Computed values

With r2SCAN+rVV10, we obtain for Pd3Zn (Pm-3m) a density of states N(E) averaged over approximately E_F ± 0.2 eV of 0.993 states/eV per atom and an average Fermi velocity of 3.717 10⁵ m/s.

With HSE06, we obtain for Mo5Ru3 (P4/mmm) (same cell size and shape as Ta5Ru3) a density of states N(E) averaged over approximately E_F ± 0.2 eV of 0.856 states/eV per atom.

Calculations on TaCu (Cmmm) (on the lattice of TaAl) with r2SCAN yield a density of states N(E) averaged over approximately E_F ± 0.2 eV of 0.849 states/eV per atom, an average Fermi velocity of 5.242 10⁵ m/s, an unscreened plasma energy averaged over polarisation directions of 6.627 eV and a ρ × λ (directional average) of 6.817 10⁻¹⁶ Ω m².

Calculations on CsCu4P3 (R-3m) with SCAN+rVV10 yield a density of states N(E) averaged over approximately E_F ± 0.2 eV of 0.439 states/eV per atom.